Calculated properties

[PBEsol] Ta2NbMo3 in P4/mmm: lowest Γ-point phonon frequency excluding acoustic modes (imaginary reported as negative) = 73.74 cm⁻¹
[PET-OMat-S (machine-learned potential)] Cs4KH5 in R-3m: lowest Γ-point phonon frequency excluding acoustic modes (imaginary reported as negative) = 24.09 cm⁻¹
[PBEsol] MgPt2Zn2Ga2 in R-3m: lowest Γ-point phonon frequency excluding acoustic modes (imaginary reported as negative) = 54.33 cm⁻¹
[PET-OMat-S (machine-learned potential)] Hf2Nb3TiC6 in C2/m: lowest Γ-point phonon frequency excluding acoustic modes (imaginary reported as negative) = 121.5 cm⁻¹
[PET-OMat-S+D3(BJ) (machine-learned potential)] Ga2Al3P4As in Imm2: lowest Γ-point phonon frequency excluding acoustic modes (imaginary reported as negative) = 74.12 cm⁻¹
[PET-OMat-S (machine-learned potential)] Fe2CoB2 in P4/mbm: lowest Γ-point phonon frequency excluding acoustic modes (imaginary reported as negative) = 168.3 cm⁻¹
[PET-OMAD-S (machine-learned potential)] Nb4W3Mo4 in C2/m: lowest Γ-point phonon frequency excluding acoustic modes (imaginary reported as negative) = 58.03 cm⁻¹
[PBEsol] RhPtGe in F-43m: lowest Γ-point phonon frequency excluding acoustic modes (imaginary reported as negative) = 186.8 cm⁻¹
[PBEsol] Fe3Ni5 in R3m: lowest Γ-point phonon frequency excluding acoustic modes (imaginary reported as negative) = 31.90 cm⁻¹
[PBEsol] LaIr4Ge6 in I-42m: lowest Γ-point phonon frequency excluding acoustic modes (imaginary reported as negative) = 76.74 cm⁻¹
[PBEsol] RhCoAl2 in Fm-3m: lowest Γ-point phonon frequency excluding acoustic modes (imaginary reported as negative) = 219.2 cm⁻¹
[PET-OMAD-S (machine-learned potential)] ZnSiSb2 in I-42d: lowest Γ-point phonon frequency excluding acoustic modes (imaginary reported as negative) = 60.73 cm⁻¹